Calculated properties

Crystal; Space group; System; Theory; Remark; Result; measured
SnSi3CGe3; P3m1; neutral Ge-on-Sn antisite, 32-atom cell; PBEsol; -; density of states within about 0.4 eV of the Fermi level 0.090 states/eV per atom; -
Au2PbP2; No. 63; -; WC; -; density of states within about 0.4 eV of the Fermi level 0.302 states/eV per atom; -
TiMo2; No. 69; Zr atom occupying a Ti lattice site, with 12.5% zirconium; AM05; -; density of states within about 0.4 eV of the Fermi level 0.949 states/eV per atom; -
AgAl3; No. 12; Pb atom occupying an Al lattice site (next to 4 Ag and 8 Al), on 1 of 27 sublattice sites; PBE; -; density of states within about 0.4 eV of the Fermi level 0.355 states/eV per atom; -
Co3Ag3Sb2; No. 99; neutral missing Ag atom (next to 6 Ag, 2 Co and 4 Sb), 32-atom supercell; PBEsol; -; "density of states within about 0.4 eV of the Fermi level 0.911 states/eV per atom; spin polarisation near the Fermi level -45.14 %; net spin moment of the cell 15.2 μB; largest spin moment on one atom 1.714 μB"; -
HfTiS2Se2; No. 6; -; r²SCAN+D3(BJ); doubtful: the average over energy may be far from the value at the Fermi level itself, and can even change the other way; density of states within about 0.4 eV of the Fermi level 0.098 states/eV per atom; -
ZrTa3C4; No. 221; neutral missing Ta atom, 32-atom supercell; PBEsol; -; density of states within about 0.4 eV of the Fermi level 0.260 states/eV per atom; -
ordered Sn0.5Ge0.25Si0.25; No. 156; neutral missing Sn atom (site 3 of 4), 32-atom supercell; PBEsol; -; density of states within about 0.4 eV of the Fermi level 0.286 states/eV per atom; -
WMo2ReS8; No. 25; -; PBE+D3(BJ); -; density of states within about 0.4 eV of the Fermi level 0.238 states/eV per atom; -
face-centered cubic gold; -; -; PBE; -; "density of states within about 0.4 eV of the Fermi level 0.314 states/eV per atom; Drude plasma energy (mean over directions) 8.712 eV; resistivity times mean free path, ρλ (mean over directions) 8.723 10⁻¹⁶ Ω m²"; plasma energy 8.83 eV (optical constants)
Zr3CN2; P-1; O substituting for N (site 1 of 3), 1 in 8; PBEsol; -; density of states within about 0.4 eV of the Fermi level 0.286 states/eV per atom; -
Ge6Si5C; No. 156; neutral Ge-on-Si antisite defect (site 5 of 5), 36-atom supercell; GFN1-xTB (tight binding); -; density of states within about 0.4 eV of the Fermi level 0.160 states/eV per atom; -
W3AlC2; P63/mmc; Cr substituting for W (3-fold site), 5.56% Cr; PBEsol; -; density of states within about 0.4 eV of the Fermi level 0.614 states/eV per atom; -
RuSi2; No. 225; -; AM05; -; density of states within about 0.4 eV of the Fermi level 0.620 states/eV per atom; -
Co2NiSi6; No. 164; Zn atom occupying a Si lattice site (next to 4 Co), on 1 of 24 sublattice sites; PBE; -; density of states within about 0.4 eV of the Fermi level 0.312 states/eV per atom; -
In4BAs2Sb3; Cm; neutral Sb vacancy (next to 4 In), 30-atom cell; r2SCAN; -; density of states within about 0.4 eV of the Fermi level 0.187 states/eV per atom; -
WVS4; No. 187; P atom occupying a S lattice site (next to 3 W), with 25% phosphorus; PBE; -; "density of states within about 0.4 eV of the Fermi level 0.631 states/eV per atom; spin polarisation near the Fermi level -10.51 %; net spin moment of the cell 0.814 μB; largest spin moment on one atom 0.670 μB"; -
SnSi5C3Ge3; Cm; -; rSCAN; -; density of states within about 0.4 eV of the Fermi level 0.092 states/eV per atom; -
ordered W0.25Mo0.75N; No. 164; -; r2SCAN; doubtful: the average over energy may be far from the value at the Fermi level itself, and can even change the other way; density of states within about 0.4 eV of the Fermi level 0.384 states/eV per atom; -
ordered Ta0.5Nb0.5N; No. 187; -; vdW-DF2; -; density of states within about 0.4 eV of the Fermi level 0.093 states/eV per atom; -
Mg2SnP2; No. 115; -; r2SCAN; -; "density of states within about 0.4 eV of the Fermi level 0.379 states/eV per atom; highest zone-centre vibration of the computed cell 267.5 cm⁻¹"; -
TaNbW2Se6S2; Pm; -; r²SCAN+D3(BJ); -; "density of states within about 0.4 eV of the Fermi level 0.321 states/eV per atom; energy of mixing from TaNbW2Se8 and TaNbW2S8 in the Pmm2 structure 1.297 meV/atom"; -
ThNiIn; P-62m; -; r2SCAN; -; density of states within about 0.4 eV of the Fermi level 0.570 states/eV per atom; -
WMoGe2Si2; No. 38; Hf atom occupying a W lattice site, with 25% hafnium; PBE; -; density of states within about 0.4 eV of the Fermi level 0.257 states/eV per atom; -